Relaxed structures from a DFT study of HCl adsorbed on Ni-terminated δ-Ni2Si(100) (axes b < a < c) precovered with 9.6 SiCl per nm²

They can include metastable forms and reference structures, such as a clean host or a free molecule. Learned potentials proposed many of the starting structures, and made any amorphous part.

A slab (Cl10Ni48Si34), relaxed in rev-vdW-DF2 with the first 32 atoms held:
92
Lattice="10.2355 0 0 -0.551 10.2207 0 0 0 25" pbc="T T F"
Ni 0.311 1.679 6
Ni 7.85 4.234 6
Ni 5.154 6.789 6
Ni 2.457 9.344 6
Ni 4.737 0.949 6.646
Ni 2.041 3.504 6.646
Ni 9.58 6.059 6.646
Ni 6.883 8.614 6.646
Si 9.008 0.055 6.872
Si 6.311 2.61 6.872
Si 3.615 5.165 6.872
Si 0.918 7.72 6.872
Si 2.542 1.332 7.232
Si -0.155 3.887 7.232
Si 7.384 6.443 7.232
Si 4.687 8.998 7.232
Ni 8.507 2.226 7.459
Ni 5.81 4.782 7.459
Ni 3.114 7.337 7.459
Ni 0.417 9.892 7.459
Ni 6.777 0.401 8.104
Ni 4.081 2.956 8.104
Ni 1.384 5.511 8.104
Ni 8.923 8.067 8.104
Ni 0.762 2.154 8.508
Ni 8.3 4.709 8.508
Ni 5.604 7.264 8.508
Ni 2.907 9.819 8.508
Ni 9.268 0.329 9.154
Ni 6.571 2.884 9.154
Ni 3.874 5.439 9.154
Ni 1.178 7.994 9.154
Si 4.986 1.211 9.235
Si 2.291 3.78 9.341
Si 7.145 8.879 9.341
Si 9.836 6.33 9.428
Si 8.807 2.491 9.704
Si 6.058 5.095 9.704
Si 3.369 7.611 9.713
Si 0.677 10.162 9.713
Ni 2.787 1.609 9.925
Ni 4.95 9.258 9.925
Ni 0.121 4.167 9.997
Ni 7.648 6.732 9.997
Ni 7.239 0.892 10.581
Ni 4.546 3.443 10.581
Ni 1.778 6.078 10.688
Ni 9.467 8.491 10.688
Ni 7.799 4.18 10.878
Ni 0.374 1.702 11.078
Ni 5.174 6.853 11.078
Ni 2.379 9.262 11.064
Ni 4.695 0.905 11.45
Si 9.122 0.1 11.728
Ni 2.123 3.545 11.677
Si 3.654 5.281 11.728
Ni 6.92 8.699 11.677
Ni 9.455 5.928 11.773
Si 6.254 2.55 11.896
Si 0.852 7.651 12.127
Si 2.5 1.284 12.203
Si 4.641 8.954 12.203
Si -0.047 3.783 12.28
Si 7.274 6.545 12.28
Ni 8.474 2.239 12.483
Ni 5.825 4.749 12.483
Ni 3.066 7.415 12.748
Ni 0.498 9.849 12.748
Ni 6.557 0.451 13.04
Ni 4.142 2.739 13.04
Si 7.931 4.319 13.172
Ni 1.298 5.539 13.246
Ni 8.955 7.982 13.246
Si 2.459 9.347 13.93
Si 2.349 3.683 14.051
Si 7.045 8.932 14.052
Si 4.653 0.86 14.193
Si 8.211 1.184 14.438
Si 4.785 4.43 14.438
Si 3.099 6.083 14.613
Si -0.26 6.478 14.619
Si 9.402 9.81 14.613
Cl 8.439 4.854 15.201
Cl 1.421 2.674 15.607
Cl 6.087 7.951 15.607
Cl 2.087 8.953 15.932
Cl 4.795 1.013 16.26
Cl 7.93 1.936 16.329
Cl 5.553 4.192 16.329
Cl 3.018 6.142 16.688
Cl -0.1 6.648 16.702
Cl 9.467 9.735 16.688

A slab (Cl10Ni48Si34), relaxed in rev-vdW-DF2 with the first 32 atoms held:
92
Lattice="10.2355 0 0 -0.551 10.2207 0 0 0 25" pbc="T T F"
Ni 0.311 1.679 6
Ni 7.85 4.234 6
Ni 5.154 6.789 6
Ni 2.457 9.344 6
Ni 4.737 0.949 6.646
Ni 2.041 3.504 6.646
Ni 9.58 6.059 6.646
Ni 6.883 8.614 6.646
Si 9.008 0.055 6.872
Si 6.311 2.61 6.872
Si 3.615 5.165 6.872
Si 0.918 7.72 6.872
Si 2.542 1.332 7.232
Si -0.155 3.887 7.232
Si 7.384 6.443 7.232
Si 4.687 8.998 7.232
Ni 8.507 2.226 7.459
Ni 5.81 4.782 7.459
Ni 3.114 7.337 7.459
Ni 0.417 9.892 7.459
Ni 6.777 0.401 8.104
Ni 4.081 2.956 8.104
Ni 1.384 5.511 8.104
Ni 8.923 8.067 8.104
Ni 0.762 2.154 8.508
Ni 8.3 4.709 8.508
Ni 5.604 7.264 8.508
Ni 2.907 9.819 8.508
Ni 9.268 0.329 9.154
Ni 6.571 2.884 9.154
Ni 3.874 5.439 9.154
Ni 1.178 7.994 9.154
Si 4.997 1.223 9.407
Si 2.293 3.77 9.358
Si 9.839 6.333 9.407
Si 7.135 8.88 9.358
Si 8.802 2.492 9.706
Si 6.06 5.09 9.706
Si 3.409 7.603 9.706
Si 0.667 10.201 9.706
Ni 2.814 1.62 9.984
Ni 0.118 4.175 9.985
Ni 7.657 6.731 9.984
Ni 4.96 9.286 9.985
Ni 7.206 0.931 10.652
Ni 4.586 3.414 10.652
Ni 1.813 6.041 10.652
Ni 9.428 8.524 10.652
Ni 7.799 4.18 10.882
Ni 2.406 9.29 10.882
Ni 0.431 1.806 11.06
Ni 5.274 6.916 11.06
Si 9.154 0.21 11.658
Ni 4.636 0.843 11.742
Si 3.761 5.32 11.658
Ni 9.478 5.953 11.742
Ni 2.187 3.659 11.75
Ni 7.029 8.769 11.75
Si 6.271 2.568 11.98
Si 0.878 7.678 11.978
Si 2.488 1.483 12.281
Si -0.002 3.842 12.281
Si 7.33 6.593 12.281
Si 4.84 8.953 12.281
Ni 8.53 2.305 12.511
Ni 5.887 4.809 12.51
Ni 3.137 7.416 12.51
Ni 0.493 9.92 12.509
Ni 6.689 0.54 13.249
Ni 4.223 2.877 13.248
Si 8.002 4.395 13.169
Ni 1.296 5.65 13.247
Ni 9.065 7.987 13.246
Si 2.608 9.505 13.17
Si 2.383 3.867 14.119
Si 7.226 8.977 14.119
Si 8.498 1.242 14.475
Si 4.823 4.723 14.472
Si 3.105 6.35 14.473
Si 9.663 9.834 14.47
Si 5.183 1.421 14.671
Si -0.21 6.532 14.669
Cl 8.485 4.903 15.224
Cl 3.091 10.012 15.224
Cl 1.534 2.973 15.781
Cl 6.378 8.082 15.781
Cl 8.458 1.936 16.422
Cl 5.521 4.726 16.418
Cl 3.065 7.043 16.419
Cl 0.125 9.836 16.416
Cl 5.344 1.6 16.754
Cl -0.049 6.71 16.753

A slab (Cl10Ni48Si34), relaxed in rev-vdW-DF2 with the first 32 atoms held:
92
Lattice="10.2355 0 0 -0.551 10.2207 0 0 0 25" pbc="T T F"
Ni 0.311 1.679 6
Ni 7.85 4.234 6
Ni 5.154 6.789 6
Ni 2.457 9.344 6
Ni 4.737 0.949 6.646
Ni 2.041 3.504 6.646
Ni 9.58 6.059 6.646
Ni 6.883 8.614 6.646
Si 9.008 0.055 6.872
Si 6.311 2.61 6.872
Si 3.615 5.165 6.872
Si 0.918 7.72 6.872
Si 2.542 1.332 7.232
Si -0.155 3.887 7.232
Si 7.384 6.443 7.232
Si 4.687 8.998 7.232
Ni 8.507 2.226 7.459
Ni 5.81 4.782 7.459
Ni 3.114 7.337 7.459
Ni 0.417 9.892 7.459
Ni 6.777 0.401 8.104
Ni 4.081 2.956 8.104
Ni 1.384 5.511 8.104
Ni 8.923 8.067 8.104
Ni 0.762 2.154 8.508
Ni 8.3 4.709 8.508
Ni 5.604 7.264 8.508
Ni 2.907 9.819 8.508
Ni 9.268 0.329 9.154
Ni 6.571 2.884 9.154
Ni 3.874 5.439 9.154
Ni 1.178 7.994 9.154
Si 4.99 1.215 9.281
Si 2.302 3.775 9.315
Si 9.832 6.325 9.281
Si 7.145 8.885 9.315
Si 8.782 2.501 9.692
Si 6.06 5.044 9.75
Si 3.388 7.611 9.693
Si 0.667 10.154 9.749
Ni 2.787 1.596 9.927
Ni 0.12 4.156 9.93
Ni 7.629 6.707 9.927
Ni 4.962 9.266 9.93
Ni 7.219 0.942 10.62
Ni 4.548 3.394 10.608
Ni 1.826 6.052 10.619
Ni 9.391 8.504 10.608
Ni 7.848 4.148 11.032
Ni 2.455 9.259 11.032
Ni 0.278 1.688 11.09
Ni 5.12 6.799 11.09
Ni 4.707 0.919 11.525
Ni 9.549 6.029 11.524
Ni 2.059 3.486 11.613
Ni 6.902 8.596 11.613
Si 9.008 0.082 11.798
Si 3.614 5.192 11.797
Si 6.241 2.54 12.065
Si 0.847 7.65 12.065
Si 2.466 1.29 12.199
Si -0.179 3.807 12.185
Si 7.308 6.4 12.198
Si 4.663 8.917 12.185
Ni 5.785 4.714 12.436
Ni 0.392 9.824 12.437
Ni 8.44 2.235 12.693
Ni 3.046 7.346 12.693
Ni 6.636 0.371 13.081
Ni 1.241 5.482 13.081
Ni 4.069 2.792 13.158
Ni 8.911 7.901 13.159
Si 7.759 4.251 13.614
Si 2.368 9.363 13.615
Si 2.085 3.617 13.959
Si 6.927 8.726 13.96
Si 4.627 0.773 14.129
Si 9.468 5.881 14.13
Si 8.432 0.963 14.574
Si 3.036 6.073 14.574
Si 4.476 4.191 14.887
Si 9.32 9.302 14.887
Cl 1.001 2.562 15.369
Cl 5.844 7.67 15.368
Cl 6.582 4.372 15.651
Cl 1.191 9.488 15.651
Cl 4.772 0.538 16.2
Cl 9.61 5.643 16.2
Cl 8.036 1.663 16.484
Cl 2.634 6.771 16.483
Cl 3.879 3.652 16.838
Cl 8.725 8.759 16.837

A slab (Cl11HNi48Si34), relaxed in rev-vdW-DF2 with the first 32 atoms held:
94
Lattice="10.2355 0 0 -0.551 10.2207 0 0 0 25" pbc="T T F"
Ni 0.311 1.679 6
Ni 7.85 4.234 6
Ni 5.154 6.789 6
Ni 2.457 9.344 6
Ni 4.737 0.949 6.646
Ni 2.041 3.504 6.646
Ni 9.58 6.059 6.646
Ni 6.883 8.614 6.646
Si 9.008 0.055 6.872
Si 6.311 2.61 6.872
Si 3.615 5.165 6.872
Si 0.918 7.72 6.872
Si 2.542 1.332 7.232
Si -0.155 3.887 7.232
Si 7.384 6.443 7.232
Si 4.687 8.998 7.232
Ni 8.507 2.226 7.459
Ni 5.81 4.782 7.459
Ni 3.114 7.337 7.459
Ni 0.417 9.892 7.459
Ni 6.777 0.401 8.104
Ni 4.081 2.956 8.104
Ni 1.384 5.511 8.104
Ni 8.923 8.067 8.104
Ni 0.762 2.154 8.508
Ni 8.3 4.709 8.508
Ni 5.604 7.264 8.508
Ni 2.907 9.819 8.508
Ni 9.268 0.329 9.154
Ni 6.571 2.884 9.154
Ni 3.874 5.439 9.154
Ni 1.178 7.994 9.154
Si 9.828 6.321 9.235
Si 2.302 3.768 9.338
Si 7.133 8.89 9.341
Si 4.994 1.219 9.428
Si 8.762 2.501 9.713
Si 6.07 5.051 9.713
Si 3.414 7.601 9.704
Si 0.665 10.205 9.704
Ni 0.108 4.148 9.924
Ni 7.629 6.719 9.926
Ni 2.806 1.622 9.996
Ni 4.963 9.277 9.997
Ni 1.845 6.003 10.579
Ni 9.389 8.554 10.581
Ni 7.172 0.968 10.688
Ni 4.625 3.38 10.688
Ni 2.407 9.291 10.878
Ni 0.332 1.742 11.077
Ni 7.773 4.153 11.064
Ni 5.217 6.814 11.079
Ni 9.539 6.016 11.449
Si 9.048 0.172 11.729
Ni 2.078 3.588 11.674
Si 3.729 5.211 11.726
Ni 6.967 8.656 11.679
Ni 4.615 0.818 11.773
Si 0.862 7.661 11.896
Si 6.247 2.542 12.127
Si -0.2 3.844 12.202
Si 7.344 6.394 12.205
Si 2.433 1.435 12.278
Si 4.798 8.894 12.281
Ni 3.081 7.351 12.482
Ni 0.433 9.859 12.483
Ni 8.461 2.306 12.747
Ni 5.891 4.739 12.748
Ni 1.166 5.562 13.039
Ni 8.985 7.848 13.041
Ni 6.694 0.428 13.246
Ni 4.116 2.87 13.246
Si 2.539 9.431 13.173
Si 7.854 4.238 13.93
Si 2.201 3.818 14.044
Si 7.194 8.794 14.055
Si 9.499 5.97 14.197
Si 2.819 6.296 14.437
Si 9.63 9.538 14.44
Si 8.498 0.976 14.612
Si 5.138 1.365 14.622
Si 4.554 4.698 14.61
Cl 3.042 9.968 15.202
Cl 1.242 2.829 15.592
Cl 6.269 7.787 15.613
Cl 7.467 3.857 15.932
Cl 9.655 6.108 16.259
Cl 2.542 7.05 16.329
Cl 0.156 9.294 16.331
Cl 8.429 1.056 16.683
Cl 5.304 1.53 16.704
Cl 4.617 4.611 16.7
H 2.426 4.447 18.052
Cl 1.576 4.306 19.02

A slab (Cl11HNi48Si34), relaxed in rev-vdW-DF2 with the first 32 atoms held:
94
Lattice="10.2355 0 0 -0.551 10.2207 0 0 0 25" pbc="T T F"
Ni 0.311 1.679 6
Ni 7.85 4.234 6
Ni 5.154 6.789 6
Ni 2.457 9.344 6
Ni 4.737 0.949 6.646
Ni 2.041 3.504 6.646
Ni 9.58 6.059 6.646
Ni 6.883 8.614 6.646
Si 9.008 0.055 6.872
Si 6.311 2.61 6.872
Si 3.615 5.165 6.872
Si 0.918 7.72 6.872
Si 2.542 1.332 7.232
Si -0.155 3.887 7.232
Si 7.384 6.443 7.232
Si 4.687 8.998 7.232
Ni 8.507 2.226 7.459
Ni 5.81 4.782 7.459
Ni 3.114 7.337 7.459
Ni 0.417 9.892 7.459
Ni 6.777 0.401 8.104
Ni 4.081 2.956 8.104
Ni 1.384 5.511 8.104
Ni 8.923 8.067 8.104
Ni 0.762 2.154 8.508
Ni 8.3 4.709 8.508
Ni 5.604 7.264 8.508
Ni 2.907 9.819 8.508
Ni 9.268 0.329 9.154
Ni 6.571 2.884 9.154
Ni 3.874 5.439 9.154
Ni 1.178 7.994 9.154
Si 2.289 3.766 9.234
Si 4.999 1.213 9.339
Si 9.83 6.335 9.342
Si 7.14 8.885 9.43
Si 8.767 2.496 9.713
Si 6.111 5.046 9.703
Si 3.362 7.65 9.704
Si 0.673 10.167 9.713
Ni 2.805 1.592 9.924
Ni 0.09 4.164 9.926
Ni 7.66 6.722 9.998
Ni 4.952 9.288 9.996
Ni 4.543 3.448 10.58
Ni 1.849 5.999 10.581
Ni 7.322 0.825 10.688
Ni 9.318 8.634 10.687
Ni 5.104 6.735 10.877
Ni 0.233 1.598 11.064
Ni 7.913 4.258 11.079
Ni 2.478 9.408 11.077
Ni 2 3.46 11.447
Ni 4.775 1.035 11.675
Si 6.425 2.656 11.727
Ni 9.665 6.099 11.68
Si 0.957 7.838 11.728
Ni 6.76 8.482 11.776
Si 3.559 5.106 11.893
Si 8.392 10.207 12.127
Si 2.497 1.291 12.202
Si -0.196 3.836 12.204
Si 7.495 6.338 12.282
Si 4.578 9.101 12.279
Ni 5.779 4.796 12.485
Ni 3.129 7.304 12.48
Ni 0.372 9.974 12.747
Ni 8.585 2.183 12.75
Ni 3.861 3.011 13.039
Ni 1.448 5.288 13.041
Ni 6.809 0.315 13.245
Si 5.235 6.878 13.172
Ni 8.849 8.09 13.243
Si 0.312 1.683 13.933
Si 4.894 1.268 14.045
Si 9.896 6.237 14.056
Si 1.96 3.411 14.198
Si 5.517 3.74 14.44
Si 2.096 6.973 14.439
Si 7.249 2.133 14.619
Si 0.422 8.643 14.605
Si 7.285 9.023 14.604
Cl 5.742 7.419 15.206
Cl 3.938 0.284 15.594
Cl 8.968 5.234 15.616
Cl 10.15 1.311 15.934
Cl 2.117 3.552 16.263
Cl 5.248 4.498 16.329
Cl 2.859 6.733 16.325
Cl 7.274 2.022 16.697
Cl 0.373 8.741 16.676
Cl 7.493 9.169 16.707
H 5.41 9.303 18.005
Cl 4.428 9.087 18.825

A slab (Cl11HNi48Si34), relaxed in rev-vdW-DF2 with the first 32 atoms held:
94
Lattice="10.2355 0 0 -0.551 10.2207 0 0 0 25" pbc="T T F"
Ni 0.311 1.679 6
Ni 7.85 4.234 6
Ni 5.154 6.789 6
Ni 2.457 9.344 6
Ni 4.737 0.949 6.646
Ni 2.041 3.504 6.646
Ni 9.58 6.059 6.646
Ni 6.883 8.614 6.646
Si 9.008 0.055 6.872
Si 6.311 2.61 6.872
Si 3.615 5.165 6.872
Si 0.918 7.72 6.872
Si 2.542 1.332 7.232
Si -0.155 3.887 7.232
Si 7.384 6.443 7.232
Si 4.687 8.998 7.232
Ni 8.507 2.226 7.459
Ni 5.81 4.782 7.459
Ni 3.114 7.337 7.459
Ni 0.417 9.892 7.459
Ni 6.777 0.401 8.104
Ni 4.081 2.956 8.104
Ni 1.384 5.511 8.104
Ni 8.923 8.067 8.104
Ni 0.762 2.154 8.508
Ni 8.3 4.709 8.508
Ni 5.604 7.264 8.508
Ni 2.907 9.819 8.508
Ni 9.268 0.329 9.154
Ni 6.571 2.884 9.154
Ni 3.874 5.439 9.154
Ni 1.178 7.994 9.154
Si 4.99 1.214 9.28
Si 2.302 3.774 9.314
Si 9.832 6.325 9.281
Si 7.145 8.885 9.316
Si 8.782 2.501 9.692
Si 6.061 5.044 9.748
Si 3.389 7.611 9.692
Si 0.667 10.154 9.751
Ni 2.788 1.596 9.927
Ni 0.12 4.156 9.93
Ni 7.628 6.706 9.928
Ni 4.963 9.266 9.93
Ni 7.221 0.942 10.62
Ni 4.551 3.394 10.608
Ni 1.825 6.053 10.617
Ni 9.389 8.503 10.607
Ni 7.846 4.147 11.033
Ni 2.458 9.259 11.031
Ni 0.278 1.69 11.09
Ni 5.121 6.798 11.09
Ni 4.71 0.919 11.522
Ni 9.547 6.027 11.524
Ni 2.061 3.486 11.611
Ni 6.903 8.595 11.614
Si 9.008 0.082 11.799
Si 3.614 5.194 11.793
Si 6.244 2.54 12.064
Si 0.847 7.649 12.063
Si 2.469 1.291 12.198
Si -0.177 3.806 12.186
Si 7.306 6.399 12.199
Si 4.665 8.916 12.186
Ni 5.782 4.713 12.446
Ni 0.395 9.825 12.426
Ni 8.441 2.234 12.695
Ni 3.046 7.347 12.691
Ni 6.635 0.37 13.082
Ni 1.243 5.482 13.077
Ni 4.072 2.787 13.157
Ni 8.911 7.901 13.156
Si 7.762 4.251 13.617
Si 2.364 9.36 13.616
Si 2.093 3.62 13.956
Si 6.928 8.725 13.961
Si 4.625 0.768 14.129
Si 9.471 5.882 14.13
Si 8.432 0.961 14.578
Si 3.036 6.075 14.573
Si 4.489 4.201 14.869
Si 9.317 9.296 14.889
Cl 1.008 2.559 15.359
Cl 5.845 7.671 15.371
Cl 1.199 9.468 15.632
Cl 6.59 4.366 15.656
Cl 4.768 0.54 16.203
Cl 9.621 5.638 16.198
Cl 8.04 1.654 16.487
Cl 2.639 6.769 16.483
Cl 3.897 3.676 16.848
Cl 8.736 8.754 16.837
H 2.433 1.904 17.948
Cl 1.612 1.227 18.689
